amorphous In-Zn-O with In:Zn = 1:3, Zn atom (bonded to 4 O; 2.91 Å from the defect) at interstitial H (charge -1; as a hydroxyl; nearest metals Zn at 2.3 Å, Zn at 2.4 Å, Zn at 2.5 Å, Zn at 2.7 Å and Zn at 2.9 Å) by r2SCAN meta-GGA (remark: such values missed their lab check; a learned potential made the glass; it may ionize in a larger cell; metals trap two of the electrons, and in HSE06 such forms are almost never as stable as charge +1; includes a lasting rearrangement of the glass) => ⁶⁷Zn quadrupolar coupling constant C_Q 27.2 MHz, quadrupolar asymmetry parameter η_Q 0.66
underdense amorphous InGaZnO4 of density 5.24 g/cm³, Zn atom (bonded to 4 O; 3.94 Å from the defect) at an O vacancy holding one H (charge -1; as H on metal; the missing O was bonded to 1 In, 2 Ga and 1 Zn; nearest metals Zn at 1.6 Å, In at 2.0 Å, Ga at 2.3 Å, In at 3.2 Å and Ga at 3.4 Å) by HSE06 on r²SCAN geometries (remark: such values missed their lab check; a learned potential made the glass; it may ionize in a larger cell; metals trap two of the electrons, and in HSE06 such forms are almost never as stable as charge +1) => ⁶⁷Zn quadrupolar coupling constant C_Q 23.2 MHz
amorphous indium gallium zinc oxide with an atomic ratio of In:Ga:Zn = 2:1:1, Zn atom (bonded to 3 O and 1 H; to 4 O without the defect; 1.81 Å from the defect) at an O vacancy holding one H (charge +1; as H on metal; the missing O was bonded to 2 In and 2 Zn; nearest metals Zn at 1.8 Å, Zn at 2.0 Å, In at 2.3 Å, In at 2.6 Å and Ga at 3.4 Å) by LAK on r²SCAN geometries (remark: such values missed their lab check; a learned potential made the glass) => ⁶⁷Zn quadrupolar coupling constant C_Q -15.4 MHz
amorphous indium gallium zinc oxide with an atomic ratio of In:Ga:Zn = 1:3:2, Zn atom (bonded to 4 O; 3.91 Å from the defect) at an O vacancy (charge 0; the missing O was bonded to 1 In, 1 Ga and 1 Zn; nearest metals Zn at 1.5 Å, Ga at 1.6 Å, In at 2.5 Å, Ga at 3.1 Å and Ga at 3.1 Å) by r2SCAN meta-GGA (remark: such values missed their lab check; a learned potential made the glass) => ⁶⁷Zn quadrupolar coupling constant C_Q 16.4 MHz, quadrupolar asymmetry parameter η_Q 0.45
amorphous indium gallium zinc oxide with an atomic ratio of In:Ga:Zn = 2:1:3, Zn atom (bonded to 4 O; 3.34 Å from the defect) at an O vacancy holding one H (charge -1; as H on metal; the missing O was bonded to 1 In, 2 Ga and 1 Zn; nearest metals Ga at 1.3 Å, In at 1.7 Å, Zn at 2.7 Å, Ga at 3.1 Å and Zn at 3.3 Å) by r2SCAN meta-GGA (remark: such values missed their lab check; a learned potential made the glass; metals trap two of the electrons, and in HSE06 such forms are almost never as stable as charge +1) => ⁶⁷Zn quadrupolar coupling constant C_Q 16.0 MHz, quadrupolar asymmetry parameter η_Q 0.68
amorphous indium gallium zinc oxide with an atomic ratio of In:Ga:Zn = 1:1:2, Zn atom (with a share of the trapped electrons; neighbours O at 1.96, 2.01 and 2.10 Å; nearest metal In at 2.75 Å; 1.94 Å from the defect) at an O vacancy holding one H (charge -1; as H on metal; the missing O was bonded to 2 In and 2 Zn; nearest metals In at 1.7 Å, Zn at 1.9 Å, Zn at 2.0 Å, Zn at 2.6 Å and Zn at 3.3 Å) by r2SCAN meta-GGA (remark: such values missed their lab check; a learned potential made the glass; it may ionize in a larger cell; metals trap two of the electrons, and in HSE06 such forms are almost never as stable as charge +1; includes a lasting rearrangement of the glass) => ⁶⁷Zn quadrupolar coupling constant C_Q 13.1 MHz, quadrupolar asymmetry parameter η_Q 0.80
amorphous In-Zn-O with In:Zn = 1:1, Zn atom (bonded to 4 O and 1 H; to 4 O without the defect; 1.93 Å from the defect) at an O vacancy holding one H (charge +1; as H on metal; the missing O was bonded to 1 In and 3 Zn; nearest metals Zn at 1.9 Å, In at 1.9 Å, Zn at 2.1 Å, Zn at 2.6 Å and Zn at 3.3 Å) by LAK on r²SCAN geometries (remark: such values missed their lab check; a learned potential made the glass) => ⁶⁷Zn quadrupolar coupling constant C_Q 18.7 MHz
amorphous indium gallium zinc oxide with an atomic ratio of In:Ga:Zn = 2:2:1, Zn atom (bonded to 3 O; to 4 O without the defect; 3.20 Å from the defect) at interstitial H (charge -1; as a hydroxyl; nearest metals Ga at 2.7 Å, Zn at 2.7 Å, In at 2.9 Å, In at 2.9 Å and In at 3.1 Å) by HSE06 on r²SCAN geometries (remark: such values missed their lab check; a learned potential made the glass; metals trap two of the electrons, and in HSE06 such forms are almost never as stable as charge +1) => ⁶⁷Zn quadrupolar coupling constant C_Q 19.7 MHz